DFT results

1. orthorhombic Ba₅ZnIn₂ in Pbam, no. 55: SevenNet-0 (machine-learned potential) bulk modulus 20 GPa
2. tetragonal MgYSn₂ in I4/mmm, no. 139: SCAN+rVV10 (remark: doubtful: it includes the strain energy of another functional's geometry) formation energy -0.5 eV/atom
3. hexagonal CoPd in P6̄m2, no. 187, (112̄0) surface, d_slab = 6.6 Å: GAM (remark: doubtful: it includes the strain energy of another functional's geometry) specific surface energy 1.6 J/m²
4. monoclinic Ti₃Mo₂C₅ in C2/m, no. 12: DFT-PBEsol DOS within ~0.4 eV of EF 0.373 states/eV per atom, GH 215.4 GPa, VRH-averaged elastic modulus E 524.8 GPa, max. Γ phonon freq. (computed cell) 652.0 cm⁻¹, ν_VRH 0.218, longitudinal wave velocity of the polycrystalline aggregate 9.499 km s⁻¹
5. orthorhombic GaAlS₃ in Pnma, no. 62: hybrid DFT (HSE06) cell length a 9.888 angstrom, unit-cell edge length b 3.571 angstrom, c-axis lattice parameter 11.88 angstrom, mass density 3.054 g cm⁻³, mean NN distance 2.298 angstrom, closest atom–atom distance 2.277 angstrom
6. Ba2MgAu6Si in R-3m, (10-10) surface, 7.8 Å film: DFT (LDA) work function 3.6 eV
7. cubic Y₂Ir₆B in Fm3̄m, no. 225: hybrid DFT (HSE06) DOS within ~0.4 eV of EF 0.344 states/eV per atom, GH 138.4 GPa, VRH-averaged elastic modulus E 349.9 GPa, elastic stiffness coefficient c11 410.9 GPa, elastic stiffness coefficient c12 166.1 GPa, elastic stiffness coefficient c44 150.1 GPa
8. monoclinic HfMoSb₄ in Cm, no. 8: rMGGAC (remark: doubtful: so small a gap may close between the k-points) calculated energy gap 0.0 eV
9. tetragonal CaFe₂Si₂ in I4/mmm, no. 139, substitutional Al on the Si site, 1 of 10 replaced: DFT (r2SCAN) DOS within ~0.4 eV of EF 0.501 states/eV per atom, spin polarisation near the Fermi level 7.75 %, total spin magnetic moment of the cell 19.31 μ_B, largest local magnetic moment (spin contribution) 2.221 μ_B
10. Sr2Au4Zn3Ga in P-4m2, neutral Ga-on-Au antisite (site 2 of 3), 30-atom cell: DFT-PBEsol DOS within ~0.4 eV of EF 0.425 states/eV per atom
11. cubic Ba₂ZrRhO₆ in Fm3̄m, no. 225, substitutional Sc on the Zr site, 1 of 4 replaced: DFT-PBEsol DOS within ~0.4 eV of EF 0.422 states/eV per atom, spin polarisation near the Fermi level -34.93 %, total spin magnetic moment of the cell 4.843 μ_B, largest local magnetic moment (spin contribution) 0.556 μ_B
12. cubic MoMn₂Ga in Fm3̄m, no. 225, (110) surface, d_slab = 8.2 Å: DFT-PBEsol DOS within ~0.2 eV of EF 0.886 states/eV per atom, spin polarisation near the Fermi level -13.16 %, largest local magnetic moment (spin contribution) 2.251 μ_B
13. monoclinic Hg₂Mg₂Zn₂SSe₅ in Cm, no. 8: DFT-PBEsol formation energy -0.7 eV/atom
14. tetragonal Ga₂Sn₂Bi in P4/mbm, no. 127: DFT (r2SCAN) calculated energy gap 0.0 eV
15. monoclinic MnFePt₂Ni₈ in C2/m, no. 12: PET-OMat-S (machine-learned potential) S-wave velocity of the polycrystalline material 2.843 km s⁻¹, elastic-constant Debye temperature TD 410.4 K
16. orthorhombic NbSn in Cmcm, no. 63, (001) surface, d_slab = 11.1 Å: r²SCAN+SOC work function 3.7 eV